In6BiSb2Te2Se (space group C2/m) was studied in DFT-r2SCAN (remark: doubtful: the cell and its end members may not have kept one structure), where its ΔH_mix relative to In6Sb3Te2Se (C2/m) and In6Bi3Te2Se (C2/m) equals -0.524 meV/atom.